Calculated properties

InCd2NaS4 [I-42m] by G0W0@r²SCAN -> G0W0 electron lifetime at 15 eV above the CBM 0.70 fs